Calculated properties

cubic BaO3Sn [Pm-3m], temperature: 300 K / r2SCAN / third- to second-order force ratio F3/F2 in percent at classical thermal displacements: 15 / percentage of the inverse lifetime of heat-carrying phonons due to four-phonon collisions: 12 / percentage contribution of tunneling to thermal conductivity: 3
inverse spinel Ga2MgO4 [Imma] / r2SCAN / phonon cutoff frequency: 752 cm⁻¹ / highest LO phonon frequency at Γ: 752 cm⁻¹ / average phonon wavenumber: 401 cm⁻¹ / Debye temperature from the mean phonon frequency: 770 K / largest phonon band gap: 0 cm⁻¹ / vibrational zero-point energy: 74.6 meV atom⁻¹
rock-salt MnO [Fm-3m] / r2SCAN+U / vib. free energy (50 K): 49 meV atom⁻¹ / vib. free energy (100 K): 48 meV atom⁻¹ / vib. free energy (200 K): 37 meV atom⁻¹ / vib. free energy (298 K): 18 meV atom⁻¹ / vib. free energy (600 K): -82 meV atom⁻¹ / vib. free energy (1000 K): -272 meV atom⁻¹
rhombohedral Cd2HgO3 [R-3m] / r2SCAN + SOC (remark: The undoped crystal's own electrons and holes change the coefficient by 10 μV/K or more up to 10¹⁹ per cm³ at 600 K and up to 10²⁰ at 900 K, and the second set's often at heavier doping and lower temperature too. Those values, of which some even have their sign reversed, hang on the gap, and on giving electrons and holes the same relaxation time. r2SCAN usually makes a gap too narrow. HSE06 gives these bands a gap of 1.35 eV) / σ/τ at zero doping and T = 300 K: 0.00062 ×10¹⁸ per Ω m s / σ/τ at zero doping and T = 600 K: 0.14 ×10¹⁸ per Ω m s / σ/τ at zero doping and T = 900 K: 1.0 ×10¹⁸ per Ω m s
rhombohedral AlPSeZn [R3m] / r2SCAN / √⟨u_c²⟩ of Se at 298 K: 0.084 Å / r.m.s. amplitude of thermal vibration of Se transverse to the c-axis at T = 298 K: 0.092 Å
BiPdSbO6 [P312], holes / r2SCAN + SOC (remark: The undoped crystal's own electrons and holes change the coefficient by 10 μV/K or more up to 10¹⁹ per cm³ at 900 K, and the second set's often at heavier doping and lower temperature too. Those values hang on the gap, and on giving electrons and holes the same relaxation time. r2SCAN usually makes a gap too narrow. HSE06 gives these bands a gap of 1.62 eV) / S (900 K, doping 1e+18 cm⁻³): 156 μV K⁻¹ / S (900 K, doping 1e+19 cm⁻³): 570 μV K⁻¹ / S (900 K, doping 1e+20 cm⁻³): 388 μV K⁻¹ / S (900 K, doping 1e+21 cm⁻³): 195 μV K⁻¹
SnGeSiO6 [P312] / r2SCAN / ordinary index of refraction no (E ⊥ c): 1.971 / index of refraction for c-polarized light: 1.938
orthorhombic Ca2HfO4 [Pbam], CB electrons / HSE06 + SOC / S (600 K, doping 1e+18 cm⁻³): -542 μV K⁻¹ / S (600 K, doping 1e+19 cm⁻³): -346 μV K⁻¹ / S (600 K, doping 1e+20 cm⁻³): -164 μV K⁻¹ / S (600 K, doping 1e+21 cm⁻³): -53 μV K⁻¹